Simulation summary

GaSe (gallium(II) selenide), neutral gallium vacancy defect in a sheet, 36 atoms/cell | GGA-PBE (remark: doubtful) | net spin magnetization integrated over the cell 0.459 μ_B | largest local magnetic moment (spin contribution) 0.009 μ_B
RuO2 (space group Pa-3), (110) surface, 3.4 Å film | r²SCAN | D(E) averaged from about 0.2 eV below to about 0.2 eV above E<sub>F</sub> 0.785 states/eV per atom
4H-SnS2 (space group P63mc) | LDA | cell volume per atom 21.6 Å³ per atom
GaAlTe2 (space group P3m1) | PET-MAD-S 1.6+D3(BJ) (machine-learned potential) (remark: without LO-TO splitting) | maximum zone-center phonon frequency (no LO-TO splitting) 393 cm⁻¹
chalcopyrite magnesium silicon diphosphide, neutral phosphorus vacancy defect, 32 atoms/cell | PBEsol+D3 | net spin magnetization integrated over the cell 0.923 μ_B | largest local magnetic moment (spin contribution) 0.175 μ_B
(010) monoclinic Si<sub>2</sub>GeN<sub>4</sub> surface (space group #11), 5.9 Å thick film | PET-MAD-S 1.6 (machine-learned potential) | E<sub>surf</sub> 2.64 J/m²
GeSiO4 (space group P21/c), (001) surface, 9.4 Å film | HSE | calculated E<sub>g</sub> (direct) 4.368 eV
orthorhombic CrGe<sub>2</sub>SeS<sub>2</sub> (space group #71) | r²SCAN | D(E) averaged from about 0.4 eV below to about 0.4 eV above E<sub>F</sub> 0.249 states/eV per atom | electron spin polarization in an energy window around E<sub>F</sub> 98.18 % | largest local magnetic moment (spin contribution) 3.799 μ_B
(11-20) hexagonal tungsten mononitride surface (space group #187), 7.1 Å thick film | PET-OMAD-S (machine-learned potential) | E<sub>surf</sub> 1.93 J/m²
cubic TiWMoNi (space group #216) | GGA-PBE (remark: without LO-TO splitting) | maximum zone-center phonon frequency (no LO-TO splitting) 248 cm⁻¹
tetragonal ordered Ge<sub>0.5</sub>Si<sub>0.5</sub>C (space group #115), indium-for-germanium substitution, 1 out of 8 | GGA-PBEsol (remark: doubtful) | net spin magnetization integrated over the cell 0.371 μ_B | largest local magnetic moment (spin contribution) 0.027 μ_B
trigonal Rb<sub>3</sub>As<sub>5</sub>O<sub>9</sub> (space group #157), neutral oxygen vacancy defect (2-fold site), 34-atom host supercell, chemical potentials taken from the elemental phases | PBE+D4 (remark: doubtful: it includes the strain energy of another functional's geometry) | defect formation energy 3.49 eV
monoclinic Be<sub>4</sub>SiGe<sub>3</sub>As<sub>4</sub>P<sub>4</sub> (space group #8) | GGA-PBE | cell volume per atom 18.8 Å³ per atom
(001) B19 MoPt surface, 4.9 Å thick film | GGA-PBEsol | workfunction 5.19 eV
tetragonal K<sub>2</sub>AlF<sub>5</sub> (dipotassium pentafluoroaluminate) (space group #123) | AM05 | calculated largest energy gap near the Fermi level 6.768 eV | calculated gap between the highest occupied and lowest unoccupied levels 6.768 eV
Pt (platinum), (111)-cut slab, approximately 9 Å thick | GGA-PBE | workfunction 5.67 eV